We ran DFT-r2SCAN on Li3TcH7 in P1 and found that its CBM effective mass is 3.20 m_e.
When AsCdK4P in R3m, no. 160 is calculated with r2SCAN+rVV10, the CBM effective mass is 0.28 m_e.
When Na3Tm2ScO6 (sodium thulium scandium oxide) in C2/m, no. 12 is calculated with DFT-r2SCAN, the CBM effective mass is 1.10 m_e.
When LiAl(PO4)F in P-1 is calculated with DFT-r2SCAN, the CBM effective mass is 0.53 m_e.